binary-encounter-Bethe (BEB) theory on Hartree-Fock orbitals with an ωB97M-V threshold gives gaseous Pt(CO)2(NMe3) (name: dicarbonyl(trimethylamine)platinum) (remark: not checked against measurements) a total electron-impact ionization cross section at 50 eV of 19.7 Å², a total electron-impact ionization cross section at 70 eV of 21.4 Å², a total electron-impact ionization cross section at 100 eV of 21.4 Å², a total electron-impact ionization cross section at 200 eV of 17.6 Å², a total electron-impact ionization cross section at 500 eV of 10.7 Å² and a total electron-impact ionization cross section at 1000 eV of 6.56 Å².
r2SCAN meta-GGA predicts that an O atom (bonded to 2 In and 2 Zn; 2.85 Å from the defect) at an O vacancy (charge +2; the missing O was bonded to 3 In and 1 Zn; nearest metals In at 2.3 Å, In at 2.3 Å, In at 2.6 Å, Zn at 2.7 Å and In at 3.3 Å) in amorphous oxide of In and Zn in the atomic ratio 2:1 (remark: not checked against measurements; a learned potential made the glass; includes a lasting rearrangement of the glass; without the cell's charged background, about 0.2 eV higher per unit of positive charge; with the core hole its sign may differ) has an initial-state O 1s core-level shift (CLS) from the mean O binding energy in the defect-free film of 0.49 eV and an initial-state ΔBE(O 1s) vs. the same atom without the defect of 0.36 eV.
PBEsol ΔSCF on r²SCAN+rVV10 geometries predicts that a C atom (in a molecule with no bond to the surface; bonded to N and 2 C; C-N 1.37 Å, C-C 1.40 to 1.41 Å) of intact adsorbed benzotriazole on Si(100)(2×1) with 0.5 ML OH and 0.5 ML H paired on each dimer, with OH confined to one side of the row (adsorbate coverage of 0.85 per nm²) (remark: not checked against measurements; the surface is metastable, as it has a lower form) has a core-level C 1s binding-energy shift (relative to C bonded to N and 2 C in gaseous benzotriazole, 1.38, 1.40 and 1.41 Å from its heavy neighbours) of -0.48 eV.
HSE06 (partly with r²SCAN force constants) + T-matrix and Boltzmann transport gives substitutional Fe on the B site in c-boron nitride (q = -2, S = 3/2, without phonon–carrier scattering, n_def = 1×10²⁰ cm⁻³) (remark: the same calculation in r2SCAN missed its lab check on dopants that give free carriers; the defect's scattering is probably a little low; leaves out scattering by the defect's spin or reorientation; from a small supercell, whose images affect the defect strongly) a defect contribution to the mean phonon scattering rate at 3 THz of 0.60 ns⁻¹, a defect contribution to the mean phonon scattering rate at 4 THz of 2.8 ns⁻¹, a defect contribution to the mean phonon scattering rate at 6 THz of 130 ns⁻¹, a defect contribution to the mean phonon scattering rate at 8 THz of 210 ns⁻¹, a defect contribution to the mean phonon scattering rate at 12 THz of 84 ns⁻¹ and a defect contribution to the mean phonon scattering rate at 16 THz of 150 ns⁻¹.